First-principles data

According to PET-OMat-S (machine-learned potential), Sc4Zr2Al2SiC (I4/mmm) (-3.6% uniaxial strain along [100], other dimensions held) has an energy relative to the unstrained cell of 13.73 meV/atom and a uniaxial stress, positive in tension of -6.044 GPa.
At the PBEsol level, CaCuSe4Zn2 (I-42m) ([110] axis strained uniaxially by -1.2%) shows an energy relative to the unstrained cell of 0.124 meV/atom and a uniaxial stress, positive in tension of -0.199 GPa.